Calculated properties

DFT-HSE06 gives Ba₂OPo (#129) (remark: without LO-TO splitting) a top optical phonon of 362 cm⁻¹. DFT-r2SCAN gives ordered CaSe₀.₂₅Te₀.₇₅ (#65) ([010] axis strained by +3%, remaining dimensions unchanged) (remark: without LO-TO splitting) a top optical phonon of 235 cm⁻¹.